DFT results

Calculations on an isolated slab with 6 metal-atom layers built from bulk ferroelectric Pca21 ZrO2 in the (011) orientation (polarized along c, with OH⁻ and H⁺ bound to the positive and negative surfaces respectively, each at a coverage of 1 per 38 Å²) with PBEsol on r²SCAN+rVV10 geometries (remark: not checked against measurements) yield a surface energy γ (mean of both faces, relative to the crystal and free H2O at 0 K) of 1.05 J/m2, an excess energy over the bulk monoclinic (P21/c) polymorph and free H2O molecules at 0 K of 466.6 meV per cation and a total energy of the corresponding bulk phase relative to the bulk m-phase (P21/c) of 52.3 meV per cation.
With r²SCAN on PBEsol geometries, we obtain for randomly distributed Os_Si substitutional defects in OsSi (osmium monosilicide) [Pm-3m, no. 221] (concentration 12% on the silicon sublattice, 6.1 per 100 sites overall) (remark: run without spin, though such a defect may be magnetic) an approximate Si share of the projected DOS at the Fermi level of 8 % and an approximate Os share of the projected DOS at the Fermi level of 92 %.
Calculations on an isolated pair of neutral S and Sr atoms (lowest electronic state found, head-on collision, by centre-of-mass energy) with scalar-relativistic MP2 (remark: not checked against measurements) yield a distance of closest approach at 1000 eV of 0.530 Å and a distance of closest approach at 3000 eV of 0.354 Å.
With transition-state theory on ωB97M-V//r²SCAN+rVV10, we obtain for the reaction OH* + aniline → NHPh* + H2O (surface group's replacement) on α-cristobalite SiO2(101) with 4.9 single Si-OH groups per nm² (surface supercell of 1.63 nm²) (remark: not checked against measurements) a log10 of the reaction rate per free site in s⁻¹ from the gas at 1 Torr and 100 °C of -14.3, a log10 of the reaction rate per free site in s⁻¹ from the gas at 1 Torr and 200 °C of -11.4, a log10 of the reaction rate per free site in s⁻¹ from the gas at 1 Torr and 300 °C of -9.5, a log10 of the reaction rate per free site in s⁻¹ from the gas at 1 Torr and 400 °C of -8.1, a log k (base 10, s⁻¹) referenced to the adsorbed state, T = 100 °C of -11.5 and a log k (base 10, s⁻¹) referenced to the adsorbed state, T = 200 °C of -6.5.
Calculations on adsorbed Si3H8 on the Ni/Si-terminated (111) surface of NiSi at a cyclopentadienyl precoverage of 1.9 nm⁻² (A = 1.54 nm²) with rev-vdW-DF2 yield a q_Bader(ads) of -0.06 e, a ΔWF on adsorption of 0.25 eV and a highest harmonic vibrational frequency of the adsorbate of 2152 cm⁻¹.
With PBEsol, we obtain for a (001) superlattice of rutile TiO2 and GeO2 (1 and 1 cation planes in turn, stress-free, space group Cmmm, the ideal rutile cell's axes a ≤ b, single domain at 0 K and fixed strain) (remark: the same calculation in r2SCAN+rVV10 missed its lab check; undoped rutile TiO2 comes out much too soft) an average static dielectric constant of 81.3, a static dielectric constant perpendicular to the layers of 179, a static ε_r (E ∥ a) of 32.4, a static dielectric tensor component ε_bb of 32.4 and a static ε_r along c of 179.
Calculations on the reaction AsH3(g) → AsH2* + H* (dissociative adsorption) at neighbouring atoms of two dimers in one row (bare Si and bare Si) on otherwise H-terminated Si(001)-(2×1) (surface supercell of 2.36 nm²) with HSE06-D3(BJ)//r²SCAN+rVV10 (remark: not checked against measurements) yield an adsorption energy before reaction (negative if bound) of -0.89 eV and an energy of reaction, from isolated reactants to product of -2.85 eV.
With r2SCAN, we obtain for a free-standing 1.65 nm diameter [100] nanowire of WSi2 [I4/mmm] (51 atoms per repeat, as W17Si34) (remark: magnetic here, unlike the bulk, perhaps spuriously) an average bond length change upon relaxation from the ideal cut of -0.7 % and a maximum internuclear distance across the wire of 15.9 Å.
With transition-state theory on HSE06-D3(BJ)//r²SCAN+rVV10, we obtain for the reaction Mo(CO)6 → Mo(CO)5* + CO on (0001) surface of β-Si3N4 with 6.0 OH and 6.0 NH groups per square nanometre (lateral cell area 1.50 nm², under 10 Pa of gas) (remark: r2SCAN+rVV10 missed its lab check on sticking probabilities; the slab has a lower form) a log10 of the net rate per site in s⁻¹ at 150 °C, ignoring competing reactions of -10.6, a log10 of the net rate per site in s⁻¹ at 250 °C, ignoring competing reactions of -8.6, a log10 of the net rate per site in s⁻¹ at 350 °C, ignoring competing reactions of -7.2 and a log10 of the net rate per site in s⁻¹ at 450 °C, ignoring competing reactions of -6.2.
With optB88-vdW//rev-vdW-DF2, we obtain for SiH4* → SiH3* + H* on Mo(110) precovered with 1.7 (CH3)3CN/nm² (A = 1.75 nm²) (remark: not checked against measurements; an adsorbed state may be short-lived; it may split as it lands) a ΔE_r (each adsorbed species calculated separately) of -0.38 eV.
Calculations on the reaction [C4H9O3P]H* + MoCl5 → [C4H9O3P]MoCl4* + HCl at a full inhibitor layer of butylphosphonic acid (bound by BuPO3H2 → PC4H10O3* + ½ H2; 5.6 per nm²), less one molecule per cell, on bare TiN(100) slab (supercell area of 1.78 nm²) with rev-vdW-DF2//r²SCAN+rVV10 (remark: not checked against measurements; other bonds change too; the separated products may be too high) yield a reaction energy to the fully separated products, referenced to the separated reactants of -0.30 eV.
Calculations on an unsupported (110) slab of rutile SnO2 (space group P42/mnm) containing 4 cation layers (in-plane cell optimized, areas taken as A_0 (as cut), no surface passivation) with one-shot HSE06 on r²SCAN+rVV10 orbitals and geometries (remark: this method missed its lab check; the k-mesh can miss a band edge) yield a bulk-referenced ionization potential (average of the two surfaces) of 9.27 eV.